Calculated properties

single Mg adatom at an A step (with a square microfacet) of Cu(111) by r2SCAN+rVV10 (remark: this method missed its lab check on metal adatoms) => adsorption energy at the base of the step, with respect to an isolated atom (negative means binding) -2.551 eV
bare Ir(111), surface Ir atom (bonded to 9 Ir, and to C of the adsorbate; 0.1 Å above the adsorbate-free surface's top heavy atom) beside the adsorbed product of the step AlMe2(OiPr) → AlMe(OiPr)* + Me*, coverage 0.98 per nm² by r2SCAN on r2SCAN+rVV10 geometries (remark: the product may have lower forms) => ground-state partial charge on Ir from Bader analysis 0.08 e, Bader charge of Ir with the core hole (hole charge included) -0.11 e
amorphous InGaO_x (In/Ga = 1/1), O atom (bonded to 3 Ga; 3.72 Å from the defect) at an O vacancy with one H 3.7 Å away (charge -1; as H on metal; the missing O was bonded to 1 In and 2 Ga; the metals nearest to the vacant site are In at 1.5 Å, In at 2.0 Å, In at 2.4 Å, In at 3.3 Å and Ga at 3.3 Å) by HSE06 on r2SCAN geometries (remark: such values missed their lab check; a learned potential made the glass; it may ionize in a larger cell; metals trap two of the electrons, and in HSE06 such forms are almost never as stable as charge +1) => ¹⁷O quadrupole coupling constant (C_Q) 6.00 MHz
rutile SnO2 [P42/mnm], Mn on Sn's site, charge -1, spin 2, about C2h symmetry, nucleus: Sn with 6 O at 2.00 to 2.08 Å, 3.71 Å from the atom with the most spin, mean of 2 alike by hybrid DFT (HSE06) (remark: rough, as it's sensitive to the k-mesh; the isotropic part lacks core polarization) => Fermi contact term of the ¹¹⁹Sn hyperfine interaction -27.5 MHz, A_dip(¹¹⁹Sn) (A∥ = A_iso + 2A_dip) -1.11 MHz
bare rutile TiO2(110), ordered monolayer of the carboxylic acid C13H10O2 (R-COOH → RCOO* + H*, R = biphenyl-4-yl, H* on a surface anion), 5.23 molecules per nm², 2 per cell by rev-vdW-DF2 (remark: this kind of calculation missed its lab check; sensitive to the slab's thickness; not every molecule is bonded to the surface; protons moved, so the layer isn't quite the equation's product) => monolayer thickness (top atom of the uncoated surface to top atom of the molecules, excluding H) 10.8 angstrom
first transition state in the aqueous cleavage of the Si-O bond of Si(OH)3-OH by acid hydrolysis with H3O⁺, 6 further explicit waters, etchant at 1 mol/L, associative path; at this point: Si-O forms and H transfer by B3LYP-D4/C-PCM => Si-O bond distance (bond to the leaving group) 1.732 angstrom, imaginary frequency magnitude 196 cm⁻¹, interatomic distance r(Si-O) for the developing bond 2.281 angstrom, entering group–reaction centre–leaving group angle 178 degrees
perovskite KTaO3 with 6 Na for K in 8 formula units, one quasi-random cell, stress-free, space group P42mc by HSE06 on r2SCAN+rVV10 geometries (remark: not checked against measurements) => computed E_gap 3.9 eV
gas-phase reaction Sr(NEt2)2 → SrH(NEt2) + EtN=CHMe by PBE0-D3(BJ) (remark: not checked against measurements; the saddle lies below the separated products) => entropy change from reactants to transition state at 298 K and 1 bar, one step -5 J/(mol K)
Al on Hf's site in a stack of amorphous HfO2 and amorphous SiO2 between TiN(001) electrodes with 1.7 more O per nm², 5.8 Å from the electrode's outer plane at interface 1 (with the amorphous HfO2), in the amorphous HfO2, at a site bonded to 7 O, 8.6×10¹³ per cm² by hybrid DFT (HSE06) (remark: one site in one model) => Bader electrons gained by the electrode from the defect -0.51, shortest bond distance from the Al atom, to a neighboring O 1.750 angstrom, Bader partial charge of Al 2.57 e
amorphous InGaO_x (In/Ga = 1/2), O atom (neighbours Ga at 1.84 Å (which has 4 O), Ga at 1.93 Å (5 O), Ga at 1.96 Å (3 O); 3.06 Å from the defect) at an O vacancy with one H 3.7 Å away (charge 0; as H on metal; the missing O was bonded to 3 Ga; the metals nearest to the vacant site are Ga at 1.8 Å, Ga at 1.9 Å, In at 2.7 Å, Ga at 2.9 Å and Ga at 3.8 Å) by LAK on r2SCAN geometries (remark: a learned potential made the glass; this form is never the stable one in HSE06) => N_s↑ − N_s↓ in the atom's PAW sphere 0.007 electrons, α minus β p-electron population in the atom's PAW sphere 0.046 electrons
reactant adduct in the vapor-phase ligand-exchange step PtF6 + SiH2Cl2 → PtHF5 + SiHCl2F, triplet by r2SCAN-D4//ωB97X-D3(BJ) (remark: not checked against measurements; strong spin-orbit coupling is left out) => enthalpy relative to the separated reactants at 298 K -20.6 kJ mol⁻¹
shorted Hf0.5Zr0.5O2-based FeCAP (Pca21 phase, (001) orientation) with CoSi2(001) electrodes terminated by silicon, 8 cation planes thick, ordered alloy, fluorite-type CoSi2 strained to fit the film, abrupt single-domain model, polarization counted from cubic fluorite, with 1 O removed for each outermost cation at its top interface, at the bottom electrode by PBEsol on r2SCAN+rVV10 geometries (remark: the same calculation in r2SCAN+rVV10 missed its lab check; the electrode is strained by up to 5.1%; electrons in the film probably pin an interface's barrier; includes any change in the interface's bonding) => electron barrier change ΔΦ_n upon polarization switching (away from the electrode minus toward it) -0.32 eV
Mn_5 adsorbed on F-covered α-cristobalite SiO2(101) (4.9 F/nm²) by r2SCAN+rVV10 (remark: this method missed its lab check; reactions weren't searched for, so a lower one may exist) => ΔE (surface-bond-breaking vs lowest-energy intact configuration) -0.13 eV
GaN, gallium-site rhenium (Re_Ga), charge +2, spin 1, about C3v symmetry, nucleus: N with 4 Ga at 1.93 to 1.96 Å, 4.95 Å from the atom with the most spin, mean of 3 alike by hybrid DFT (HSE06) => a_iso(¹⁴N) 0.62 MHz, ¹⁴N anisotropic hyperfine constant b (A∥ = a + 2b) 0.14 MHz, ¹⁴N nuclear quadrupole coupling constant 0.34 MHz, electric field gradient asymmetry parameter 0.23, Voronoi atomic spin population ρ 0.004 electrons, net p-electron spin within the atom's projector augmented-wave sphere 0.003 electrons
reaction NiCp(NO)* → Ni(NO)* + (Cp)* on Si-terminated NiSi2(111) precovered with 2.6 N(CH3)2 per nm², 1.15 nm² cell by RPBE//rev-vdW-DF2 => transition-state energy referenced to the vapour-phase reactant 1.13 eV, transition-state destabilisation relative to the clean surface, both energies referenced to the gas (positive = less stable) 1.15 eV
clean amorphous HfO2 surface, etch step *HfF + HF(g) → *HfF-F + H (on 1 O), where F is shared with Hf (HF splitting its H-F bond; once the site has reacted with 1 HF), 1.19 nm² cell by transition-state theory on r2SCAN+rVV10 (remark: not checked against measurements; one patch of a glass that a learned potential made) => log10 of the pseudo-first-order rate constant in s⁻¹ per free site, from the gas at 1 Torr and 600 °C 4.2, log10 k (k in s⁻¹) at 25 °C, starting from the adsorbed state 7.5, log10 k (k in s⁻¹) at 250 °C, starting from the adsorbed state 9.4, log10 k (k in s⁻¹) at 600 °C, starting from the adsorbed state 10.4